According to r2SCAN+rVV10, C15H10Cl2O2 [P-1] has an average atomic basin volume of carbon from Bader analysis of 10.1 Å3, an average atomic basin volume of hydrogen from Bader analysis of 5.9 Å3, an average atomic basin volume of oxygen from Bader analysis of 15.8 Å3 and an average atomic basin volume of chlorine from Bader analysis of 30.5 Å3. At the r2SCAN+U+rVV10 level, CrBr2Cl [C2/m] shows an in-plane hole effective mass of 2.3 m0, a mdh* of 2.1 m0, a 300 K effective density of valence-band states NV of 7.7e+19 per cm³, a spacing between the uppermost valence band and the next one of like spin of 0.25 eV and an energy spacing ΔE between the α- and β-spin valence-band tops of 0.17 eV.